Computed values

We ran PBEsol on HSE06 geometries on Al on Si's site next to interstitial Cr in diamond cubic Si [Fd-3m] (charge 0, spin 5/2, about C3v symmetry, nucleus: Si with 4 Si at 2.36 Å, 4.53 Å from the atom with the most spin, mean of 3 alike) (remark: the isotropic part lacks core polarization) and found that its isotropic hyperfine constant a(²⁹Si) is -4.09 MHz and its anisotropic ²⁹Si hyperfine constant b (A∥ = a + 2b) is -0.13 MHz.

When atomic N adsorbed on bare C54-TiSi2(001) (areal density of adsorbates: 0.64 nm⁻²) is calculated with r²SCAN+rVV10 (remark: not checked against measurements; the thin slab distorts; the surface is metastable, as it has a lower form), the adsorption energy E_ads (negative = exothermic) is -6.68 eV and the adsorption energy with respect to 1/2 N₂(g) is -1.88 eV.

We ran rev-vdW-DF2//r²SCAN+rVV10 on the reaction C6H5S* + H* → PhSH at a full inhibitor layer of benzenethiol (bound by PhSH + NH2* → C6H5S* + NH3; 3.4 per nm²) on NH₂/NH-terminated amorphous Si₃N₄ (4.3 NH₂/nm², 4.3 NH/nm²) (surface cell area 1.16 nm²) (remark: r2SCAN+rVV10 missed its lab check on layers' densities and losses; from a constrained structure, not a true saddle; its edge-sharing tetrahedra may be unusually reactive; one patch of a glass that a learned potential made; the slab has a lower form) and found that its activation barrier is 2.68 eV.

We ran ωB97M(2)//PBE0-D3(BJ) on the gas-phase reaction WHBr3 → WBr2 + HBr (remark: not checked against measurements; a ground state's spin is unsure) and found that its reaction enthalpy change, ΔH_rxn (298 K) is 284.0 kJ/mol.

We ran transition-state theory on optB88-vdW//r²SCAN+rVV10 on the reaction MoCl5 → MoCl4* + Cl* at a full inhibitor layer of HCOOH (bound by HCOOH → CHO2* + ½ H2; 7.2 per nm²) on clean (110) facet of Mo (1.54 nm² supercell, gas pressure 10 Pa) (remark: not checked against measurements; each molecule is taken to wait as the bound ion; the adsorbed precursor is ionized, so this holds only at about one per cell; the inhibitors move aside, over an unknown barrier; with estimated vibrations) and found that its base-10 logarithm of the unimolecular rate constant from the adsorbed state in s⁻¹ at 400 °C is -5.2.

We ran r²SCAN ΔSCF on r²SCAN+rVV10 geometries on a C atom (in C8H8O2Ru; bonded to 2 H and 2 C; one of 2 alike) of reacted tricarbonyl(1,3-cyclohexadiene)ruthenium (split into C8H8O2Ru (on Ru) and CO (on Ru)) on uncovered (0001) face of ruthenium (adsorbed at an areal density of 0.99/nm²) (remark: not checked against measurements; other products may be lower; a charge-transfer final state, so the main line may lie higher) and found that its core-level C 1s binding-energy shift (relative to C bonded to 2 H and 2 C in gaseous Ru(chd)(CO)3, after adding the adsorbate-free surface's work function) is -1.01 eV and its final-state (screening) part of the C 1s shift (relative to C bonded to 2 H and 2 C in gaseous Ru(chd)(CO)3, after adding the adsorbate-free surface's work function) is -1.69 eV.

We ran r²SCAN with HSE06 band edges on Mo on Zr's site in ZrO2 [Pca21] (remark: such peaks were too low in GaN) and found that its vertical emission energy for radiative electron capture by the +1 state is 1.89 eV.

When the ReO⁺ + Cl + 2e⁻ channel in electron ionization of gaseous ReOCl is calculated with PBE0-D3(BJ)//ωB97X-D3(BJ) (remark: not checked against measurements; a ground state's spin is unsure), the reaction threshold energy from thermochemistry at 0 K is 13.16 eV.

We ran HSE06 (relaxed in HSE06) on oxygen interstitial (O_i) in amorphous InGaZnO₄ (site of a peroxide dumbbell at defect charge 0, one O lying 1.91 and 2.08 Å from two Ga atoms, its partner 2.00 Å from Zn and 2.17 Å from In) (remark: a learned potential made the glass; not checked against measurements, and a related check on crystals missed; one site in one model; includes a lasting rearrangement of the glass) and found that its transition level (0/2-) above Ev is 1.39 eV.

When the elementary step SiH₂I₂* + * → SiH₂I* + I* on NiSi₂(111) with Si termination is calculated with optB88-vdW//rev-vdW-DF2 (remark: the same calculation in rev-vdW-DF2 missed its lab check), the activation barrier relative to the adsorbed reactant is 0.26 eV and the apparent activation barrier, referenced to the gas-phase reactant is -0.39 eV.

When gaseous [TaCl5]2 (name: tantalum pentachloride dimer) is calculated with PBE0-D3(BJ)//ωB97X-D3(BJ) (remark: not checked against measurements), the vertical ionization energy is 10.47 eV, the IP_ad is 9.65 eV, the EA_v is 2.87 eV, the EA (adiabatic) is 3.08 eV and the anion vertical electron detachment energy (VEDE) is 3.43 eV.

When the recoil ejection of Hf from the surface of fluorinated monoclinic HfO2(001), with 7.6 bridging F per nm² (kick along the outward normal to the Hf atom, which has 4 Hf-O and 2 Hf-F bonds to the surface and lies 1.13 Å below the highest atom, 1.06 nm² cell at 0 K) is calculated with r²SCAN molecular dynamics (remark: not checked against measurements; may be off, as the trajectory didn't conserve energy well; it probably has to squeeze past another atom), the threshold recoil energy (at which the Hf leaves as HfF2O) is 16.9 eV.

We ran RPBE ΔSCF on r²SCAN+rVV10 geometries on a Nb atom (in Cl4Nb; bonded to 4 Cl, and to 3 Rh of the surface) of reacted NbCl5 (split into Cl4Nb (on Rh) and Cl (on Rh)) on bare Rh(111) (coverage 1.01 per nm²) (remark: not checked against measurements; other products may be lower; less sure for a transition metal in a compound) and found that its ΔBE(Nb 3d5/2) vs. Nb bonded to 5 Cl in gas-phase NbCl₅, after adding the work function Φ of the adsorbate-free surface is -4.72 eV.

We ran rev-vdW-DF2 on HCOOH on clean Co(0001) (molecularly adsorbed at 1.19 per nm²) and found that its shortest O(adsorbate)-Co(surface) bond length is 2.05 angstrom.

We ran hybrid DFT (HSE06) on a C vacancy near the interface of SiO2 on 4H-SiC(11-20) (0.8 Å into the 4H-SiC from interface 2, at a site bonded to 1 O + 3 Si) (remark: one site in one model; one charge is only metastable; this method missed its lab check) and found that its vertical -2 → -1 trap level referenced to the VBM of 4H-SiC is 3.11 eV, its ionic relaxation energy in charge state -1 after a vertical transition from charge state -2 is 0.58 eV and its ΔQ between the relaxed geometries of charge states -1 and -2 is 1.8 amu^½ Å.

We ran HSE06 on r²SCAN geometries on an ordered alloy formed by replacing 1 out of every 8 Ga atoms with Mg in GaAs [F4̄3m, #216] (Ga₇MgAs₈ (F4̄3m), uncharged cell, pure shear stress on (111) along [112̄], other stresses zero) (remark: not checked against measurements; a rough estimate, from a coarse k-mesh; earlier instabilities weren't tested) and found that its ideal shear strength (estimated at the r2SCAN peak strain) is 5.26 GPa.